First-principles data

cyclo[CH(SiCl3)CHCHCHCH]* → cyclo[CH(SiCl2)CHCHCHCH]* + Cl* on δ-Ni2Si(100) with Ni termination, lattice axes ordered b < a < c by optB88-vdW//rev-vdW-DF2 (remark: the same calculation in rev-vdW-DF2 missed its lab check; the barrier may be too low, as DFT didn't follow the whole path) -> activation barrier relative to the adsorbed reactant 1.27 eV, E_TS relative to the gas-phase reactant -0.91 eV
CH3C(C)CH2* dissociation to CH3C(C)CH* + H* at the (111) surface of iridium by RPBE//rev-vdW-DF2 -> activation barrier relative to the adsorbed reactant 0.74 eV
reaction Co(CH2CHCH2)(CO)3* → Co(CH2CHCH2)(CO)2* + CO* on Co/Si-terminated CoSi(100) precovered with 3.8 CO per nm², 1.56 nm² cell by rev-vdW-DF2 (remark: this method missed its lab check on clean surfaces' barriers; the barrier may be too high, as the path starts above the reactants' lowest state; an earlier saddle may be higher) -> activation barrier relative to the adsorbed reactant 0.57 eV, E_TS relative to the gas-phase reactant -1.63 eV
MoCl5(ads) → MoCl4(ads) + Cl(ads) on Mo(110) at an O precoverage of 6.2 nm⁻², 1.12 nm² cell by optB88-vdW//rev-vdW-DF2 (remark: the same calculation in rev-vdW-DF2 missed its lab check on clean surfaces' barriers; the layer rearranges into a higher form than its reference, and a lower one may exist; it may split as it lands; the saddle has no imaginary mode on a rigid slab) -> activation barrier relative to the adsorbed reactant 0.06 eV